Computed values

We ran r²SCAN+rVV10 with HSE06 band edges on PrOBr(001) (P4/nmm) on MgO(100) (Fm-3m) (remark: 4f levels left out) and found that its ΔE_v (PrOBr relative to MgO) is -1.67 eV and its ΔE_c (PrOBr relative to MgO) is -2.98 eV.
We ran r²SCAN+rVV10 with HSE06 band edges on a MnAs(10-10) (P63/mmc)/AlInP2(001) (P-4m2) [zincblende (100)] stack (remark: this method failed a lab check: a barrier's change between two metals on one substrate) and found that its n-SBH is 1.19 eV and its p-SBH is 0.997 eV.
When Ccce AuSn4(010) on P63mc CdS(10-10) is calculated with r²SCAN+rVV10 (remark: this method failed a lab check: work of separation), the work of separation is 0.614 J/m².
When Ag(001) on top of Al-terminated V2AlC(0001) is calculated with r²SCAN+rVV10, the work of separation is 2.51 J/m², the effective work of adhesion min(W_sep, 2γ_metal) is 2.51 J/m², the Young contact angle θ_Y is 20.3 ° and the equilibrium interface separation d_eq is 2.17 angstrom.
When ZrSiSe(001) (P4/nmm)/SrTiO3(100) (Pm-3m) is calculated with r²SCAN+rVV10, the shortest interatomic distance across the interface is 3.22 angstrom.
We ran r²SCAN+rVV10 with HSE06 band edges on monolayer Bi2Te3 stacked on monolayer PtSeS and found that its ΔE_c (Bi2Te3 relative to PtSeS) is -0.566 eV.
We ran HSE06 + SOC on the interface of AlxGa1−xN (x = 0.1875) with In0.1875Al0.125Ga0.6875N, strained to Al0.1875Ga0.8125N (0001) (remark: this method failed a lab check: barrier for holes) and found that its ΔE_v (Al0.1875Ga0.8125N relative to In0.1875Al0.125Ga0.6875N) is -0.247 eV.
We ran r2SCAN on Ruddlesden–Popper Ba3Zr2O7 and found that its theoretical E_g is 3.72 eV.